[HSE06 with spin-orbit coupling where it matters, over all directions] SrGa₂Te₄ (Cccm, No. 66): mean electron mass = 0.24 electron masses
[r2SCAN+rVV10] In₄Se₃ (Pnnm, No. 58): mean electron mass = 0.17 electron masses
[HSE06 with spin-orbit coupling where it matters, over all directions] Ag₂CdGeTe₄ (I4̄, No. 82): mean electron mass = 0.09 electron masses
[HSE06 with spin-orbit coupling where it matters, over all directions] Ag₂BeSiS₄ (I4̄, No. 82): mean electron mass = 0.27 electron masses
[r2SCAN] Zr₇O₁₁N₂ (P1, No. 1): mean electron mass = 8.47 electron masses
[HSE06 with spin-orbit coupling where it matters, over all directions] SiS₂ (P2₁/c, No. 14), carriers: electrons: mean electron mass = 0.68 electron masses
[HSE06 with spin-orbit coupling where it matters] Ga₃PSe₃ (R3m, No. 160): mean electron mass = 0.24 electron masses
[r2SCAN+rVV10, without spin-orbit coupling, over all directions] alpha-HgS: mean electron mass = 0.53 electron masses [measured: HgS (zinc blende, F-43m): electron mass 0.05 m_e]
[HSE06 with spin-orbit coupling where it matters, over all directions] orthorhombic Ba₂In₂O₅: mean electron mass = 0.29 electron masses
[HSE06 with spin-orbit coupling where it matters, over all directions] Al₂Si₂O₇ (C2/c, No. 15): mean electron mass = 0.44 electron masses
[r2SCAN, without spin-orbit coupling, over all directions] SrSc₂Se₄ (Fd3̄m, No. 227): mean electron mass = 0.77 electron masses
[r2SCAN, without spin-orbit coupling, over all directions] ZrTe₂O₈ (C2/c, No. 15): mean electron mass = 0.48 electron masses